At the PET-OMat-S (machine-learned potential) level, tetragonal PdPt₄Ru [P4/mmm, #123] shows an elastic stiffness constant C44 of 89.25 GPa, a Poisson's ratio (Voigt–Reuss–Hill average) of 0.343, a longitudinal wave speed cL in a polycrystal of 4.361 km s⁻¹, a transverse elastic wave velocity in the polycrystal of 2.131 km s⁻¹ and a Debye temperature ΘD from the average sound velocity of 287.6 K.

At the PET-MAD-S 1.6 (machine-learned potential) level, perovskite rubidium copper trifluoride [I4/mcm, #140] shows an elastic stiffness constant C44 of 32.94 GPa, a maximum zone-centre phonon frequency ω_max of the modelled cell of 495.8 cm^-1, a Poisson's ratio (Voigt–Reuss–Hill average) of 0.318, a longitudinal wave speed cL in a polycrystal of 3.678 km s⁻¹, a transverse elastic wave velocity in the polycrystal of 1.899 km s⁻¹ and a Debye temperature ΘD from the average sound velocity of 262.2 K.

At the EAM (force field) level, TaTi2Mo5 [P42/mmc] shows an elastic stiffness constant C44 of 104.0 GPa, a maximum zone-centre phonon frequency ω_max of the modelled cell of 298.3 cm^-1, a Poisson's ratio (Voigt–Reuss–Hill average) of 0.303, a longitudinal wave speed cL in a polycrystal of 5.887 km s⁻¹, a transverse elastic wave velocity in the polycrystal of 3.129 km s⁻¹ and a Debye temperature ΘD from the average sound velocity of 411.1 K.

According to PET-OMAD-S+D3(BJ) (machine-learned potential), Mg2SnSiN4 [I-42m] has an elastic stiffness constant C44 of 107.5 GPa and a Poisson's ratio (Voigt–Reuss–Hill average) of 0.285.